Simulation summary

According to DFT (PBEsol), a TiCoNi₂Al₂(0 1 0) slab in #38 (4.1-Å-thick slab) has a surface energy of 2.0 J/m2.